Calculated properties

Q: What does r2SCAN give for FeNi2Ir [Pmmn]?
A: The absolute local spin moment on Fe including SOC is 3.16 μ_B, the absolute local spin moment on Ni including SOC is 0.84 μ_B, the absolute local spin moment on Ir including SOC is 0.73 μ_B and the net spin moment with SOC is 5.31 μB per formula unit.

Q: What does r2SCAN+rVV10 give for Cs2RbUBr8 [P2/m]?
A: The absolute local spin moment on U including SOC is 1.12 μ_B and the net spin moment with SOC is 0.94 μB per formula unit.

Task: estimate the r2SCAN+U result for ordered Ta0.5Nb0.5VO3 [R3].
Answer: absolute local spin moment on Nb including SOC 0.72 μ_B and absolute local spin moment on V including SOC 2.01 μ_B

Q: What does r2SCAN give for Fr3MoH8 [I-42m]?
A: The absolute local spin moment on Mo including SOC is 0.39 μ_B.

Q: What does r2SCAN+rVV10 give for NaCmSe2 [R-3m]?
A: The size of the spin moment μS per curium atom with spin-orbit interaction included is 6.58 μ_B.

Q: What does r2SCAN+U give for Pu(SeO3)2 [P21/c]?
A: The absolute local spin moment on Pu including SOC is 3.41 μ_B and the net spin moment with SOC is 3.85 μB per formula unit.

Q: What does r2SCAN give for RaCuCmO2(BO3) [P4bm]?
A: The absolute local spin moment on Cu including SOC is 0.50 μ_B and the size of the spin moment μS per curium atom with spin-orbit interaction included is 6.34 μ_B.

Q: What does r2SCAN+rVV10 give for Rb2YPuS4 [P2/m]?
A: The absolute local spin moment on Pu including SOC is 4.54 μ_B and the net spin moment with SOC is 4.85 μB per formula unit.

Task: estimate the r2SCAN+rVV10 result for Tl3Pb2CrSe6 [C2/m].
Answer: absolute local spin moment on Cr including SOC 2.79 μ_B and net spin moment with SOC 1.89 μB per formula unit

Q: What does r2SCAN give for TlCoRhSe3 [P21/m]?
A: The absolute local spin moment on Co including SOC is 2.12 μ_B.

Task: estimate the r2SCAN+U result for Ba3Mn2PuO9 [P-3m1].
Answer: absolute local spin moment on Mn including SOC 3.03 μ_B, absolute local spin moment on Pu including SOC 2.98 μ_B and net spin moment with SOC 9.86 μB per formula unit

Q: What does r2SCAN+rVV10 give for MnNbTe2 [Cmce]?
A: The absolute local spin moment on Mn including SOC is 3.46 μ_B and the absolute local spin moment on Nb including SOC is 0.66 μ_B.

Task: estimate the r2SCAN result for V2MnIr3 [Cmmm].
Answer: absolute local spin moment on V including SOC 1.00 μ_B, absolute local spin moment on Mn including SOC 3.37 μ_B and net spin moment with SOC 1.33 μB per formula unit

Task: estimate the r2SCAN+rVV10 result for Tl3UNp3S8 [R-3m].
Answer: absolute local spin moment on U including SOC 1.99 μ_B, absolute local spin moment on Np including SOC 3.41 μ_B and net spin moment with SOC 13.47 μB per formula unit

Q: What does r2SCAN give for U3Fe4Ge4 [Immm]?
A: The absolute local spin moment on U including SOC is 2.12 μ_B, the absolute local spin moment on Fe including SOC is 2.65 μ_B and the net spin moment with SOC is 2.65 μB per formula unit.

Task: estimate the r2SCAN result for HfCo6Al5 [Cmmm].
Answer: absolute local spin moment on Co including SOC 0.79 μ_B